We ran r2SCAN+rVV10 on Cs4IO5 (I4, tetragonal) and found that its distance to the convex hull is 67 meV/atom, its cohesive energy Ec is 3.18 eV/atom, its ρ is 5.35 g cm⁻³ and its formation energy with SOC is -1.292 eV/atom.